We ran r2SCAN on orthorhombic YCoSn (101) [Pnma] (outermost layer YSn, subsurface Y, Co and Sn) and found that its average surface stress (f_xx + f_yy)/2 (positive in tension) is 1.1 N/m. When orthorhombic LaAuSe2 (110) [Pbcm] (outermost layer Se, subsurface La) is calculated with r2SCAN+rVV10, the average surface stress (f_xx + f_yy)/2 (positive in tension) is 0.8 N/m. When orthorhombic LiIO3 (110) [Pna21] (outermost layer LiO, subsurface Li) is calculated with r2SCAN, the average surface stress (f_xx + f_yy)/2 (positive in tension) is -0.3 N/m. We ran r2SCAN on orthorhombic PrCrB4 (100) [Pbam] (outermost layer B, subsurface B and PrCrB) and found that its average surface stress (f_xx + f_yy)/2 (positive in tension) is 1.1 N/m. We ran r2SCAN on the (010) surface of BiTaO4 [Pnc2] (ending in O over O and BiTa) and found that its average surface stress (f_xx + f_yy)/2 (positive in tension) is 1.9 N/m. When hexagonal SrAgGa (11-22) [P-6m2] (outermost layer half a plane of SrAgGa, subsurface SrAgGa) is calculated with r2SCAN, the average surface stress (f_xx + f_yy)/2 (positive in tension) is 0.4 N/m. We ran r2SCAN on tetragonal ordered NbW0.25Mo0.75 (110) [P4/mmm] (outermost layer Nb4WMo3, subsurface Nb4WMo3) and found that its average surface stress (f_xx + f_yy)/2 (positive in tension) is 3.9 N/m. We ran r2SCAN on t-Na3PS4 (101) (outermost layer half a plane of Na, subsurface Na) and found that its average surface stress (f_xx + f_yy)/2 (positive in tension) is 0.6 N/m.